crystal, functional, remark, intrinsic S_aa(600 K) [μV K⁻¹], intrinsic S_aa(900 K) [μV K⁻¹]
tetradymite Bi2Te2S, r2SCAN + SOC, "The undoped crystal's own electrons and holes change the coefficient by 10 μV/K or more up to 10¹⁸ per cm³ at 300 K, up to 10¹⁹ at 600 K and up to 10²⁰ at 900 K, and the second set's often at heavier doping and lower temperature too. Those values, of which some even have their sign reversed, hang on the gap, and on giving electrons and holes the same relaxation time. r2SCAN usually makes a gap too narrow. HSE06 gives these bands a gap of 0.18 eV", -81, -57